DFT results

With vdW-DF2, we obtain for As2Te5 (C2/m) (-1% biaxial strain in the (100) plane) a density of electronic states g(E) within roughly 0.2 eV on either side of the Fermi level of 0.090 states/eV per atom.